crystal  space group  case  method  result
(041)-oriented CaRhSn₂ surface  Cmcm, orthorhombic  -  r2SCAN  electron work function 3.68 eV
HfRhGe  P-62m  (11-21) surface  RPBE  RPBE-calculated adsorption energy E_ads for CO -1.269 eV